Calculated properties

Sc2 Se3 Te1 (P1), (010) in-plane biaxial strain of -1.5% by r2SCAN → longest distance from Se to its first shell of neighbours 2.782 Å, strain normal to the (010) plane 1.159 %
Ge3 Hf1 Pt2 (Pm) by r2SCAN → lattice constant b 4.030 Å, density 11.36 g/cm³, mean distance to the nearest neighbour 2.497 Å, β of the conventional cell 91.17 °
MgMoAu2 (P4/mmm) by r2SCAN → density of states within about 0.2 eV of the Fermi level 0.486 states/eV per atom, mean Fermi velocity 5.729 10⁵ m/s, Drude plasma energy (mean over directions) 6.016 eV, Drude plasma energy (in the basal plane) 6.827 eV, Drude plasma energy (along c) 3.921 eV, resistivity times mean free path, ρλ (mean over directions) 10.02 10⁻¹⁶ Ω m²
Au9 Li1 Pt2 (P-3m1) by MACE-MPA-0 (machine-learned potential) → volume 17.3 Å³ per atom
Ga1 K2 O4 Sc1 (P2/m) by r2SCAN+rVV10 → formation energy -2.50 eV per atom
B2 Hf1 Ir2 (I4/mmm) by r2SCAN+rVV10 → volume 12.2 Å³ per atom
Ag3 Cs2 F6 Li1 (C2) by PBEsol (remark: doubtful) → hole mass (harmonic mean over directions) 3.227 m_e
alpha-oxygen (C2/m), at 1.5 gigapascals by rVV10 → lattice constant a 3.937 Å, lattice constant c 3.177 Å, density 1.843 g/cm³; vs experiment: O2 (α, C2/m) at ambient pressure: density 1538 kg/m³
La3 O1 Zn1 (Pm-3m) by HSE12s → longitudinal speed of sound in a polycrystal 4.188 km/s, transverse speed of sound in a polycrystal 2.385 km/s, elastic Debye temperature 267.6 K
Al1 Mg2 Sn1 (I4/mmm) by r2SCAN → density of states within about 0.2 eV of the Fermi level 0.356 states/eV per atom, mean Fermi velocity 12.79 10⁵ m/s, Drude plasma energy (mean over directions) 8.787 eV, Drude plasma energy (in the basal plane) 9.190 eV, Drude plasma energy (along c) 7.920 eV, resistivity times mean free path, ρλ (mean over directions) 8.564 10⁻¹⁶ Ω m²
Ag1 Hf2 Mo1 (Fm-3m) by r2SCAN → elastic constant C44 65.35 GPa, Poisson's ratio (Hill average) 0.335, longitudinal speed of sound in a polycrystal 4.296 km/s, transverse speed of sound in a polycrystal 2.142 km/s, elastic Debye temperature 270.4 K
Mg1 N1 Zr3 (Pmmm) by r2SCAN+rVV10 → density of states within about 0.2 eV of the Fermi level 0.499 states/eV per atom
Ta3Mo2 (I4/mmm) by PBEsol → volume 16.6 Å³ per atom
Al1 Si1 Ta4 (I422) by PBEsol → elastic constant C33 368.7 GPa, elastic constant C44 146.7 GPa, Drude plasma energy (mean over directions) 3.949 eV, Drude plasma energy (in the basal plane) 3.245 eV, Drude plasma energy (along c) 5.072 eV, resistivity times mean free path, ρλ (mean over directions) 13.01 10⁻¹⁶ Ω m²
Ni6InSb (P-6m2) by PBEsol (remark: without LO-TO splitting) → highest zone-center phonon 272 cm⁻¹
Ge1 Li2 Te4 Zn1 (I-4) by PBEsol → elastic constant C13 25.79 GPa, elastic constant C33 39.51 GPa, elastic constant C44 17.28 GPa, Poisson's ratio (Hill average) 0.326, longitudinal speed of sound in a polycrystal 3.071 km/s, transverse speed of sound in a polycrystal 1.560 km/s
Lu1 O8 Sc1 Ta2 (C2) by r2SCAN → formation energy -3.47 eV per atom
chalcopyrite CuBSe2, uniaxially strained by +3% along [110] by PBEsol → volume 16.8 Å³ per atom
Ge1 Ni1 Pd1 (P4/nmm) by r2SCAN → density of states within about 0.2 eV of the Fermi level 0.153 states/eV per atom, Drude plasma energy (mean over directions) 3.404 eV, Drude plasma energy (in the basal plane) 3.469 eV, Drude plasma energy (along c) 3.270 eV, resistivity times mean free path, ρλ (mean over directions) 27.46 10⁻¹⁶ Ω m², resistivity times mean free path, ρλ (in the basal plane) 25.74 10⁻¹⁶ Ω m²
Ir1 Na1 S2 (P-3m1) by PET-OMat-S (machine-learned potential) → elastic constant C44 23.29 GPa, Poisson's ratio (Hill average) 0.279, longitudinal speed of sound in a polycrystal 4.385 km/s, transverse speed of sound in a polycrystal 2.427 km/s, elastic Debye temperature 304.8 K
Cu1 Nb6 Ni2 Pt3 (C2/m) by r2SCAN+SOC → density of states within about 0.4 eV of the Fermi level 0.655 states/eV per atom
Br2 I2 Sn1 (C2/c), at 3 gigapascals by PBEsol+D3(BJ) → calculated band gap 1.24 eV
C1 Ga2 Ti6 (P4/mmm) by PBEsol+DMFT → largest lasting moment of a d shell in the paramagnet 0.334 μB, largest instantaneous moment of a d shell 1.677 μB, mass enhancement of the quasiparticles 1.284
Co1 N1 Zn3 (P4/mmm), uniaxially strained by -1% along [001] by LAK → magnetic moment 0.19 μB per atom